Q: What does transition-state theory on r2SCAN+rVV10 give for one Ne atom in hydrogenated amorphous silicon, with 10% H (modelled as H12Si108) (remark: not checked against measurements; a learned potential made the glass; uncertain by an order of magnitude or more; a real film may be far more permeable; in some cells the top is approximate, as no saddle converged)?
A: The log10 of the permeation coefficient in mol/(m·s·Pa) (low-pressure limit, 25 °C, median of 5 cells) is -49.9, the log10 of the permeation coefficient in mol/(m·s·Pa) (low-pressure limit, 200 °C, median of 5 cells) is -36.7 and the log10 of the permeation coefficient in mol/(m·s·Pa) (low-pressure limit, 400 °C, median of 5 cells) is -30.0.

Q: What does rev-vdW-DF2//r2SCAN+rVV10 give for the reaction Sc(NH3)* + 3 F* → Sc vacancy + ScF3(NH3)(g) at a top Sc atom (originally bonded to 5 F) on ScF₃(100), fivefold site (1.62 nm^2 surface supercell) (remark: not checked against measurements; the vacancy's form may be peculiar to r2SCAN+rVV10)?
A: The E_des of the etch product is 5.28 eV.

Task: estimate the ωB97M-V/SMD//B3LYP-D4 with no outer waters result for [Co(CH₃S)(H₂O)₅]⁺ dissolved in water (octahedral, quartet, ligand bound by 1 thiol S; ligand, in any protonation state: methanethiolate).
Answer: Wiberg bond order from Co to the ligand's thiol S 0.48, minimum Co–water Wiberg bond order 0.12 and WBI_max(Co–OH₂) 0.14

Task: estimate the r2SCAN on r2SCAN+rVV10 geometries result for a surface Ti atom (bonded to 8 Si, and to O of the adsorbate; level with the adsorbate-free surface's top heavy atom; one of 2 alike) beside intact adsorbed hexafluoroacetylacetone (enol) on bare C54-phase TiSi₂(001) (surface concentration Γ = 0.64 nm⁻²) (remark: the thin slab distorts; the surface is metastable, as it has a lower form).
Answer: ground-state q_Bader(Ti) 1.31 e, Bader atomic charge q(Ti) in the core-hole final state, hole charge counted 0.92 e and full span of initial-state Ti 2p3/2 XPS shifts within the set of like atoms (highest − lowest) 0.19 eV

Task: estimate the HSE06 on r2SCAN geometries result for InP (space group F-43m) (in tension along [210], other stresses relaxed) (remark: the same calculation in r2SCAN missed its lab check; a rough estimate, from a coarse k-mesh).
Answer: theoretical tensile strength (estimated at the strain of the r2SCAN stress peak) 14.7 GPa

Q: What does scalar-relativistic r2SCAN give for the isolated neutral Ge–Ba diatomic system (spin-polarized (unrestricted), lowest state found)?
A: The excess of α over β electrons at an interatomic distance of 2.4 Å is 2 and the excess of α over β electrons at an interatomic distance of 2.6 Å is 2.

Task: estimate the RPBE-D3//r2SCAN+rVV10 result for O adatom on freestanding monolayer WS₂ (at an adsorbate coverage of 0.72 per square nanometre) (remark: not checked against measurements).
Answer: electronic adsorption energy ΔE_ads, exothermic negative -3.23 eV and adsorption energy using one-half the total energy of free O₂ as the zero -0.33 eV

Q: What does transition-state theory on rev-vdW-DF2//r2SCAN+rVV10 give for the reaction O-H* + Ru(tmm)(CO)3 → O-Ru(CO)3(tmm·H)* (Ru(tmm)(CO)3 = tricarbonyl(trimethylenemethane)ruthenium) at a full inhibitor layer of (dimethylamino)trimethylsilane (bound by SiMe3(NMe2) + H* → SiC3H9* + C2H7N; 2.8 per nm²) on amorphous SiO₂ with 4.1 OH/nm² (1.45 nm² supercell, gas pressure 10 Pa) (remark: not checked against measurements; an unconfirmed saddle; one patch of a glass that a learned potential made; the product can fall back, so it assumes a further step that takes 1 s; the slab has a lower form; with estimated vibrations)?
A: The base-10 logarithm of the per-site net rate in s⁻¹ at 150 °C, assuming no competing reactions is -37.6, the base-10 logarithm of the per-site net rate in s⁻¹ at 250 °C, assuming no competing reactions is -33.2 and the base-10 logarithm of the per-site net rate in s⁻¹ at 350 °C, assuming no competing reactions is -30.2.

Q: What does RPBE-D3//r2SCAN+rVV10 give for SF₄ adsorbate on a hydroxylated TiO₂(001) anatase surface with a terminal OH coverage of 4.7 per nm² (coverage 0.78 per nm², reacted: split into SF2 (on O) and 2 × F (on Ti), 2 S-F bonds opened) (remark: not checked against measurements; the real surface's reconstruction is left out; other products may be lower)?
A: The reaction energy for chemisorption from the gas, with reaction at the surface (negative = exothermic) is -1.95 eV.

Q: What does DD-RSH-CAM give for substitutional aluminum on the tin site in alpha-tin monoxide (space group P4/nmm)?
A: The nearest-neighbour Al–O distance, charge state +1 is 1.81 Å and the distance of the Al atom from the lattice site, charge +1 is 0.93 Å.

Q: What does ωB97M-V//ωB97X-D3(BJ) give for the gas-phase dissociative ionization e⁻ + GaMe2(NSi2H6) → GaMe2 + NSi2H6⁺ (rearranged) + 2 e⁻ (remark: not checked against measurements)?
A: The 0 K thermochemical threshold energy is 10.02 eV.

Q: What does r2SCAN+rVV10 give for scandium-doped Hf₀.₅Zr₀.₅O₂, monoclinic P21/c polymorph, 6.25% cation-site substitution, 1.56% of O sites vacant as compensation (coherent with the (001) plane of the polar phase at 0% biaxial strain, in its own most stable orientation, one SQS supercell (Hf₁₅Zr₁₅Sc₂O₆₃)) (remark: not checked against measurements)?
A: The total energy relative to the ferroelectric orthorhombic (Pca2_1) film is -32.9 meV per formula unit.